Calculated properties

r2SCAN with semicore states gives an In atom (bonded to 5 O at 2.12 to 2.24 Å) in amorphous oxide of In and Zn in the atomic ratio 1:5 (defect-free, quenched sample 1) (remark: such values missed their lab check, which had only other elements; a learned potential made the glass) a ¹¹⁵In quadrupolar coupling constant C_Q of -175 MHz. GGA-PBEsol predicts that polar orthorhombic (Pca21) Hf0.5Zr0.5O2 with Sc on 6.25% of the cation sites, compensating vacancies on 1.56% of the O sites and uncompensated vacancies on 1.56% of the O sites (stress-free, one quasi-random Hf15Zr15Sc2O62 cell, uniform polarization reversal through the tetragonal structure) (remark: not checked against measurements) has a polarization switching barrier of 39.8 meV per formula unit, an energy difference between the reversed and initial states at fixed dopant positions of 4.6 meV per formula unit and a c-axis spontaneous polarization, half the polarization change on switching of 50.2 μC cm⁻². transition-state theory on r2SCAN+rVV10 (no better than guessing on published processes) gives the initial uptake of tricarbonyl(trimethylenemethane)ruthenium after the inhibitor bis(dimethylamino)dimethylsilane (100 Pa; a full layer wherever it stays) on TiN(111), with a full layer of O in the places of the next N, and H on one O in three versus methylated amorphous SiO2 (a model of SiOCH), with 2.8 Si-CH3 and 1.4 OH per nm² (precursor at 10 Pa) (remark: this method missed its lab check on sticking probabilities; first steps on ideal surfaces, not a film's selectivity; one patch of a glass that a learned potential made; the slab may have a lower form; this approach missed its lab check on selectivity; uptake on SiOCH may be too high; uptake on oxidised TiN is rough) a log10 of the uptake rate on oxidised TiN over that on SiOCH at 250 °C of 5.3. r²SCAN gives an O atom (bonded to 2 In and 2 Zn; 2.68 Å from the defect) at interstitial H (charge +1; as a hydroxyl; nearest metals Zn at 2.3 Å, Zn at 2.3 Å, Zn at 2.5 Å, In at 2.6 Å and In at 2.7 Å) in amorphous phase of In-Ga-Zn-O with 3:1:2 cation stoichiometry (remark: not checked against measurements; a learned potential made the glass; without the cell's charged background, about 0.2 eV higher per unit of positive charge; with the core hole its sign may differ) an initial-state chemical shift of the O 1s binding energy from its mean in the defect-free film of 0.24 eV and an O 1s binding energy shift in the initial-state approximation, relative to the same atom without the defect of 0.11 eV. rev-vdW-DF2 predicts that SiHF3 adsorbed on Si-terminated MnP-type RhSi(011) (axes b < a < c) (remark: this method missed its lab check) has an adsorption energy E_ads (negative = bound) of -0.24 eV and an E_form (ref. HF(g), SiH4(g), H2(g)) of -4.15 eV. optB88-vdW//rev-vdW-DF2 predicts that the reaction ScCp3(g) + 3/2 [Al(N(CH3)2)3]2(g) → Al3Sc(s) + 9 CH3NCH2(g) + 15/2 C2H2(g) + 9/2 H2(g) (remark: this method missed its lab check, putting depositions too far uphill) has a ΔE_elec of reaction of 33.38 eV, a free energy change of the reaction at 200 °C, 1 bar of each gas of 16.72 eV, a free energy change of the reaction at 300 °C, 1 bar of each gas of 13.74 eV and a free energy change of the reaction at 400 °C, 1 bar of each gas of 10.76 eV. r²SCAN predicts that In at the Σ11 (113)[1-10] symmetric tilt grain boundary in fcc Cu (most stable site, one solute atom per 0.85 nm²) has a smallest In-Cu spacing around the In solute of 2.61 angstrom, a Bader charge of the indium solute of 0.42 e and a V_Vor(In solute) of 13.4 Å^3. LC-ωPBE-D3(BJ)/SMD//B3LYP-D4 gives the aqueous reaction H2O + H6O5Si3 (SMILES O[Si]1(O)O[SiH2]O[SiH2]O1) → Si(OH)3(OSiH2OSiH2OH) (undissociated molecules at 1 mol/L in pure water, no explicit solvent) (remark: checked against only a few measurements) a ΔG_rxn at 25 °C of 15.4 kJ mol⁻¹. r2SCAN+rVV10 predicts that a surface Rh atom (bonded to 9 Rh, and to Cl of the adsorbate; 0.1 Å above the adsorbate-free surface's top heavy atom; one of 4 alike) beside intact adsorbed NbCl5 on pristine Rh(111) (coverage 1.01 per nm²) (remark: at best metastable, as a reacted form is lower) has a minimum bond distance r_min(Rh–Rh) of 2.66 angstrom, a d_max(Rh–Rh) of 2.73 angstrom and a Rh–Cl bond length to the adsorbate of 2.48 angstrom. LAK + Landauer transport predicts that an interstitial carbon impurity at the asymmetric Σ75 (3 -4 0)/(2 -11 10) grain boundary with 52.2° misorientation in RuAl (CsCl structure) (site ranked 1 of 125 from the most stable by a learned potential, 0.75 solute atoms per nm²) (remark: the same calculation in r2SCAN missed its lab check on pure metals' clean boundaries) has an additional specific resistance due to the solute of 0.207 fΩ m², a RA product of 1.62 fΩ m², a mean probability of electron backscattering into the (3 -4 0) grain for incidence from that grain of 68.6 %, a mean probability of electron backscattering into the (2 -11 10) grain for incidence from that grain of 68.8 % and a Landauer G/A of 0.4242 ×10¹⁵ S/m². r2SCAN+rVV10 gives yttrium and niobium co-doped ZrO2, antipolar orthorhombic phase (Pbca), at 12.5% and 12.5% of cation sites, respectively (stress-free, one quasi-random Zr24Y4Nb4O64 cell) (remark: not checked against measurements) a relative energy with respect to the ferroelectric Pca2_1 phase of -10.4 meV per formula unit. r²SCAN gives the Σ5 (210)[001] symmetric tilt grain boundary in rutile TiO2 (remark: from thin grains and few k-points, so it can be tenths of an eV off; may depend on the cell's size; a lower structure may exist) a highest occupied eigenvalue relative to the bulk VBM of -0.10 eV and a lowest unoccupied state relative to the bulk CB minimum of 0.00 eV. r2SCAN on r2SCAN+rVV10 geometries predicts that a surface O atom (bonded to 2 Sn, and to Hf of the adsorbate; 0.1 Å below the adsorbate-free surface's top heavy atom; one of 2 alike) beside the adsorbed product of the step HfCl4 → HfCl3* + Cl* on bare rutile SnO2(110) (coverage 0.78 per nm²) (remark: the product may have lower forms) has a ground-state Bader charge of O of -1.26 e and a QTAIM charge of O in the presence of the core hole, including the hole's charge of -0.78 e. HSE06 on r2SCAN geometries gives the F-43m SiGe host with nitrogen incorporated at 3.7% of the silicon lattice positions (8.7×10²⁰ cm⁻³) (ordered alloy, periodic array of neutral dopants, at the undoped r2SCAN lattice, no spin-orbit coupling) (remark: not checked against measurements) a L-valley energy relative to the conduction band minimum in the undoped host of 0.430 eV and a L-valley energy shift with respect to the CB edge due to doping of 0.121 eV. r²SCAN gives wurtzite Al0.67Sc0.33N with Mg on 8.33% of the cation sites and Ti on 8.33% of the cation sites (stress-free, one quasi-random Al24Sc16Ti4Mg4N48 cell, uniform polarization reversal through the layered hexagonal structure) (remark: not checked against measurements) a polarization switching barrier of 37.6 meV per formula unit, an energy difference between the reversed and initial states at fixed dopant positions of 11.3 meV per formula unit and a c-axis spontaneous polarization, half the polarization change on switching of 99.9 μC cm⁻². PBEsol on rescaled r2SCAN geometries predicts that a free-standing 0.62 nm diameter [2-1-10] nanowire of Ru (P6_3/mmc, #194) (6 atoms per repeat) (remark: functionals differ widely on its moments) has a N(E_F) of 1.78 states/(eV atom).